Computed values

With HSE06 hybrid DFT, we obtain for the (11-20) surface of GdAl2Si2 (gadolinium aluminum silicide) (P-3m1) (film 4.2 angstroms in thickness) a work function Φ of 3.9 eV.